Calculated properties

Formula & System & Theory & Remark & Result \\
\hline
monoclinic (P21/c) ZrO2 with Sm on 12.5% of the cation sites and compensating vacancies on 3.12% of the O sites & stress-free, one quasi-random Zr28Sm4O62 cell & r2SCAN+rVV10 & - & average Bader charge per Sm atom 2.20 e; average Bader charge per Zr atom 2.67 e; average Bader charge per O atom -1.35 e \\
polar orthorhombic Hf0.5Zr0.5O2 (space group 29) with cation-site Sm at 12.5% and compensating O vacancies on 3.12% of the O sublattice & σ = 0, single SQS configuration, Hf14Zr14Sm4O62 & r2SCAN+rVV10 & the polar phase is strongly distorted & average Bader charge per Sm atom 2.21 e; average Bader charge per Hf atom 2.72 e; average Bader charge per Zr atom 2.68 e; average Bader charge per O atom -1.36 e \\